Simulation summary

r²SCAN predicts that Sc5SiSe5 (space group Cm) (spin-orbit: if heavy) has a logarithmic average phonon frequency ω_log in r2SCAN, including any spin-orbit correction of 21.6 meV, a λep⟨(ħω)²⟩ in r²SCAN, including any correction for spin–orbit coupling of 113 meV² and a depairing current density Jd of the defect-free crystal of 0.00 MA/cm².

perturbation theory (r2SCAN) gives SrBi2Te4 (space group R-3m) an AMSET input high-frequency relative permittivity of 13.7.

r²SCAN gives Y5SeS4 (space group I4/m) a V/N of 21.7 A^3/atom.

HSE06 predicts that Ta2CdO6 (space group Pbcn) has a formation energy from the elements of -2.56 eV atom⁻¹.

r2SCANh predicts that BaSCNCl (space group P21/m) (remark: without LO-TO splitting) has an ω_max(Γ) of 2149 1/cm.

HSE06+D3 predicts that Ga2SbSe4 (space group P4/nnc) has a theoretical band gap of 2.43 eV.

HSE06 gives FeSb3O7 (space group P21) a theoretical band gap of 2.57 eV.

r²SCAN gives ZrLu2O5 (31-4) (space group C2/c) a surface energy γ of 1.39 J m-2.

HSE06 predicts that Sc2SrO4 (space group Cmcm) has a theoretical band gap of 4.47 eV.

rev-vdW-DF2 gives PbBa3Cl4F4 (space group P4mm) a formation energy from the elements of -3.09 eV atom⁻¹.

r²SCAN gives Co2La2Cl (space group P-6m2) a V/N of 23.8 A^3/atom.

rev-vdW-DF2 gives WNb3Se2S6 (space group Imm2) a V/N of 19.4 A^3/atom.

Boltzmann equation in r2SCAN+U gives Cr2BaO6 (space group Cmcm) a coherence fraction κC/κL at room temperature (r2SCAN+U, BTE) of 14.24 % and a mean relative phonon linewidth at room temperature (BTE, r2SCAN+U) of 3.51 %.

r2SCAN+U gives Sr2CuSe3O9 (space group P-1) a V/N of 15.0 A^3/atom.

DD-RSH-CAM with spin-orbit coupling predicts that WRb2O4 (space group C2/m) has a theoretical band gap of 8.74 eV.

r²SCAN predicts that Ag2InAlO4 (space group P-3m1) (temperature: 300, carriers: electrons, doping: 19) has an effective polar phonon frequency in energy units of 61 meV and a longitudinal elastic stiffness given to AMSET of 197 GPa.

rev-vdW-DF2 predicts that Ca2(CN2)F2 (space group P-3m1) has a magnetic moment per atom of 0.00 μB/atom.

r²SCAN predicts that the (10-11) surface of rhombohedral Y2Fe17 (space group R-3m) has a surface energy γ of 1.90 J m-2.

Boltzmann equation in r2SCAN predicts that SmPrTe3 (space group Pnma) has a Wigner coherence term as a fraction of the total lattice thermal conductivity at room temperature (r2SCAN, Boltzmann transport) of 10.27 %, a max/min LTC anisotropy at room temperature (DFT-r2SCAN + BTE) of 1.66, a minimum over directions of the lattice thermal conductivity κl at room temperature from r2SCAN Boltzmann transport of 1.37 W m-1 K-1, a mean relative phonon linewidth at room temperature (r2SCAN) of 1.2 % and a Tr(κL)/3 at room temperature from DFT (r2SCAN) and the Boltzmann transport equation of 1.76 W m-1 K-1.

r2SCAN+rVV10 gives HfSb (041) (space group Cmcm) a work function φ of 4.35 eV.

HSE06 predicts that NbKOI4 (space group C2) has a theoretical minimum vertical gap between the valence and conduction bands of 1.74 eV, a ρ of 4.14 g/cc and an energy above the convex hull of competing phases of 16 meV per atom.

r2SCAN with independent particles and HSE06's gap gives Zn2NiTa2O8 (space group C2/c) an Abbe number (νd) of 44.7, a polarization-dependent absorption edge shift of 0.07 eV, an independent-particle electronic dielectric constant of 4.06, a theoretical maximum solar cell efficiency for a film 30 nm thick of 0.0 % and an α(589 nm) of 0.00 per μm.

r2SCAN+rVV10 gives In3Pt2 (space group P-3m1) (wavelength: 633, thickness: 10) a lowest plasma energy ħω_p over all polarisations of 4.28 eV, a second-highest principal plasma energy divided by the highest of 1, a reflectance (633 nm) of 54 %, a −Re(ε)/Im(ε) at a wavelength of 633 nm of 0.00, a CIE 1976 lightness (L*) of 79 and an a* (CIE 1976 L*a*b*) of 0.00.

HSE06 predicts that stannite-type ZnCu2SiTe4 has a lattice thermal conductivity along the a axis at room temperature from the Boltzmann transport equation with HSE06 of 7.75 W m-1 K-1, a κph,b (300 K, HSE06 BTE) of 7.75 W m-1 K-1, a lattice thermal conductivity along the c axis at room temperature (BTE, HSE06) of 6.10 W m-1 K-1, a phonon mean-free-path at a normalised accumulated thermal conductivity of 0.5 at room temperature (Peierls–Boltzmann equation, HSE06) of 127.0 nm, an isotropic average of κl at room temperature in the absence of isotopic disorder (HSE06 Boltzmann transport calculation) of 7.37 W m-1 K-1 and a τ_4ph⁻¹/τ_tot⁻¹ for heat-carrying phonons at room temperature (HSE06, Boltzmann equation) of 15.1 %.